Q: What does HSE06 give for Cs2RbRhCl6 [Fm-3m]?
A: The computed smallest direct gap is 3.540 eV.

Task: estimate the SCAN0 result for Al₅P₃As₂ [R3m, no. 160] (+1.2% (0001) biaxial strain).
Answer: computed smallest direct gap 3.970 eV